monoclinic Mn2Pd5Pt5 [C2/m, #12]
functional: r2SCAN
formation energy per atom: -0.32 eV/atom